Computed values

With r2SCAN, we obtain for W2MnRh9 (space group P4/mmm) a maximum ρλ over the transport axes of 15.7 ×10⁻¹⁶ Ω m² and a charge-current spin polarization Pj of 1 %.
Calculations on Mg2PdSn2 (space group C2/m, #12) with r2SCAN yield an ε1 at 633 nm of 2.6 and an imaginary part of the dielectric function at 633 nm of 27.
With r2SCAN, we obtain for Ni5Rh2Pt5 (space group C2/m, #12) a DOS at the Fermi level (SOC included) of 0.97 per eV per atom and a cohesive energy per atom with spin-orbit coupling (SOC) of 5.00 eV per atom.
With r2SCAN, we obtain for LaNi3Cu2 (space group P6/mmm, #191) a CIELAB lightness of 81, an a* value of -1, a CIE b* of 6 and a chroma C* of 6.
With r2SCAN+rVV10, we obtain for KLiPa2S6 (space group R3) a me* (∥ ab) of 15 m₀ and an effective electron mass in the c direction of 10 m₀.
With r2SCAN, we obtain for La2Ni4GaGe3 (space group P-4m2) a D(EF) of 0.70 per eV per atom.
With r2SCAN, we obtain for YRhAl4 (space group Cmcm) an elastic constant C44 of 51.9 GPa, an elastic constant C55 of 73.9 GPa and an elastic constant C66 of 57.6 GPa.
Calculations on α-NaAlO2 (space group R-3m, #166) with r2SCAN yield an elastic constant C11 of 354 GPa, an elastic constant C12 of 98.2 GPa, an elastic constant C13 of 45.8 GPa, an elastic constant C33 of 283 GPa, an elastic constant C44 of 79.3 GPa and an elastic constant C14 of 1.2 GPa.